optPBE-vdW run on AlNi4 (Imma), (001) face, film thickness 11.9 Å finished: theoretical band gap = 0.00 eV